Within GGA-PBEsol, Cs3K9Zn2Se8 (Cm) (remark: doubtful: it includes the strain energy of another functional's geometry) is found to have a ΔE_mix vs. P63mc K6ZnSe4 and P63mc Cs6ZnSe4 of 14.83 meV per atom.
Cs5KZnSe4 (Cc) was studied in GGA-PBEsol (remark: doubtful: it includes the strain energy of another functional's geometry), where its ΔE_mix vs. P63mc K6ZnSe4 and P63mc Cs6ZnSe4 equals 10.54 meV per atom.
Cs3K3ZnSe4 (P63mc) was studied in rSCAN (remark: doubtful: it includes the strain energy of another functional's geometry), where its ΔE_mix vs. P63mc K6ZnSe4 and P63mc Cs6ZnSe4 equals 23.09 meV per atom.